Computed values

- bare NiSi(010) surface, indexed in Pnma with b as the shortest axis, full inhibitor layer of butanethiol (bound by BuSH → C4H9S* + H*), supercell area 1.13 nm², surface density 4.4 molecules per nm²: r2SCAN+rVV10 (remark: this method missed its lab check on layers' densities and losses; the slab has a lower form) mean energy of reaction per molecule -1.97 eV, adsorption reaction energy of the weakest-bound molecule in the layer (negative = exothermic) -1.72 eV
- interstitial molecular O2 in amorphous indium gallium oxide (In:Ga = 2:1): HSE06 (remark: a learned potential made the glass; not checked against measurements, and a related check on crystals missed) standard deviation over sites beside voids of the effective correlation energy U 0.52 eV
- Al3YN4 [Cm], Co_Al center, ordered compound, not a random alloy, Wyckoff site 2a, 4 × N at d_avg = 1.96 Å, Δμ_i = 0 for every element i (relative to the pure element): HSE06 (remark: a hybrid suits this metal reservoir poorly; not checked against measurements) E_form (E_F at midgap) 2.83 eV, thermodynamically stable charge state at E_F = E_VBM + E_g/2 -1 e, formation energy (charge +2, Fermi level at VBM) 2.84 eV, formation energy (charge +1, Fermi level at VBM) 3.09 eV, formation energy (charge 0, Fermi level at VBM) 3.38 eV, formation energy (charge -1, Fermi level at VBM) 4.70 eV
- isolated neutral K–In diatomic system, lowest electronic state located, positive if the negative end points away from In: scalar-relativistic r2SCAN dipole moment at a separation of 2 Å -7.05 D, dipole moment at a separation of 2.2 Å -7.08 D, dipole moment at a separation of 2.4 Å -7.26 D, dipole moment at a separation of 2.6 Å -7.61 D, dipole moment at a separation of 2.8 Å -5.24 D, dipole moment at a separation of 3 Å -5.90 D
- monoclinic ZrO2, Cu_i center: r2SCAN copper Bader net charge at a total defect charge of +3 1.20 e, copper Bader net charge at a total defect charge of +2 1.05 e, copper Bader net charge at a total defect charge of +1 0.66 e, copper Bader net charge at a total defect charge of -1 0.05 e
- wurtzite GaN [P6_3mc], F_N-V_Ga complex, charge +1, spin 1, about Cs symmetry, nucleus: Ga with 4 N at 1.92 to 1.95 Å, 1.92 Å from the atom with the most spin, mean of 2 alike: DD-PBE0 on HSE06 geometries (remark: the ground state is unsure; the isotropic part lacks core polarization) A_iso(⁶⁹Ga) -49.6 MHz, axial hyperfine coupling constant b of ⁶⁹Ga (with A∥ = a + 2b) -0.55 MHz
- amorphous InGaZnO4 (cooled at 270 K/ps), Zn atom (bonded to 4 O; 1.78 Å from the defect) at an O vacancy holding one H (charge +1; as H on metal; the missing O was bonded to 1 In and 2 Zn; nearest metals Zn at 1.8 Å, In at 2.2 Å, Zn at 2.3 Å, In at 2.8 Å and Ga at 3.1 Å): r2SCAN (remark: such values missed their lab check; a learned potential made the glass; includes a lasting rearrangement of the glass) ⁶⁷Zn quadrupolar coupling constant C_Q -19.9 MHz, EFG tensor asymmetry 0.48
- gaseous AlMe2Et, name: ethyldimethylaluminium: binary-encounter-Bethe (BEB) theory on Hartree-Fock orbitals with an ωB97M-V threshold (remark: not checked against measurements) total electron-impact ionization cross section at 10 eV 0.124 Å², total electron-impact ionization cross section at 12 eV 0.641 Å², total electron-impact ionization cross section at 15 eV 1.99 Å², total electron-impact ionization cross section at 20 eV 5.65 Å², total electron-impact ionization cross section at 30 eV 10.6 Å², total electron-impact ionization cross section at 50 eV 14.3 Å²
- bare (-111)-oriented monoclinic HfO2 surface, ordered monolayer of the phosphonic acid C11H25O4P (R-PO(OH)2 → RPO3H* + H*, R = 11-hydroxyundecyl, H* on a surface anion): rev-vdW-DF2 (remark: this kind of calculation missed its lab check; at one density or more, a proton has passed between the heads, so the equation gives their average form; at one density or more, protons moved, so the layer isn't quite the equation's product) more stable of the coverages 2.29 and 4.58 by energy per molecule 2.29 molecules/nm²
- the reaction HCl* → Cl* + H* on Al-terminated γ-TiAl(110): harmonic transition-state theory on optB88-vdW//rev-vdW-DF2 (remark: the same calculation in rev-vdW-DF2 missed its lab check on barriers) log10 k_f(200 °C) in s⁻¹ 11.6, log10 k_f(300 °C) in s⁻¹ 11.7, log10 k_f(400 °C) in s⁻¹ 11.7, log10 of the backward rate constant in site⁻¹ s⁻¹ at 300 °C and unit coverages -1.7, log10 of the fraction of gas-phase collisions with the surface that lead to reaction at 300 °C -0.3
- gas-phase reaction Al(N(CH3)2)2I → AlH(N(CH3)2)I + CH3NCH2: ωB97M(2)//PBE0-D3(BJ) (remark: the same calculation in ωB97M-V missed its lab check on main-group barriers) enthalpy of activation at 298 K for a single step 178.3 kJ/mol
- BH2N(C(CH3)(NCH3))(CH3)/Ru(10-11): optB88-vdW//rev-vdW-DF2 (remark: the same calculation in rev-vdW-DF2 missed its lab check on binding energies) free energy of adsorption with harmonic vibrational contributions at 200 °C and 10 Pa -2.05 eV, free energy of adsorption with harmonic vibrational contributions at 300 °C and 10 Pa -1.71 eV, free energy of adsorption with harmonic vibrational contributions at 400 °C and 10 Pa -1.38 eV
- amorphous SiO2 with 4.1 OH groups/nm², N atom (in C12H33HfN4; bonded to H, 2 C and Hf; donating an H bond to O) of reacted Hf(NEtMe)4 (turned into C12H33HfN4 (with H from the slab, on O)), areal coverage of 0.69 per square nanometer: r2SCAN ΔSCF on r2SCAN+rVV10 geometries (remark: not checked against measurements; one small patch, and a learned potential made the glass; the surface is metastable, as it has a lower form; other products may be lower) N 1s BE shift with respect to N attached to 2 C and one Hf in gas-phase tetrakis(ethylmethylamino)hafnium 1.94 eV, initial-state contribution to the N 1s core-level shift relative to N bonded to 2 C and Hf in gas-phase Hf(NEtMe)4 1.98 eV, screening part of the N 1s CLS (ref. N bonded to 2 C and Hf in TEMAH gas) -0.04 eV
- Ga–Sb oxidation by H2O2(aq) in GaSb modeled as the GaCl2(H2O)-SbH2 cluster, etchant conc. 1 M, 3 added explicit waters, alternate to the lowest path located, single-step oxidation mechanism: ωB97M-V/C-PCM//B3LYP-D4 (remark: this method missed its lab check; probably too high, as this functional overestimates saddles with a long O-O bond; the metal has fewer neighbors than in many solids, so may react far more easily than its film; the metal may hold too few waters; ωB97M-V's barriers on metals are below measured ones) ΔG‡ at 25 °C (maximum rise in G from the reactants or any prior minimum) 108.7 kJ/mol
- gaseous PdF2, name: palladium difluoride: ωB97M-V//ωB97X-D3(BJ) (remark: a ground state's spin is unsure) ground-state multiplicity 3
- Ge-doped InGaZnO4 (R3m, 25% of Ga sites substituted, 3.1×10²¹ cm⁻³), periodically doped crystal, Ga and Zn segregated by layer, neutral dopants, cell held at the pristine r2SCAN size and shape, no spin-orbit interaction: HSE06 on r2SCAN geometries (remark: this method missed its lab check) computed E_g(doped) − E_g(undoped), taken between host-like band edges -0.423 eV